Calculated properties

formula & symmetry & system & functional & remark & result \\
\hline
PtAl2 & Fm-3m & F trapped at a vacancy of Al, F next to 2 Al, one Pt atom moved from its own site to a site of Al & DFT-r2SCAN & not checked against measurements; a lower, broken-up form of the interstitial isn't counted & E$_b$ of interstitial F to the vacancy (no ZPE, E$_b$ > 0 for attraction) 0.97 eV; ZPE-corrected binding energy of interstitial fluorine to the vacancy (positive for attraction) 0.98 eV \\
an O vacancy holding one H in amorphous In-Ga oxide (In:Ga = 1:2) & - & 24 sampled sites that can trap electrons, Fermi level at the conduction band minimum & HISS & a learned potential made the glass; not checked against measurements & fraction of sites where charge state +1 has the lowest formation energy 71 %; fraction of sites where charge state -1 has the lowest formation energy 29 % \\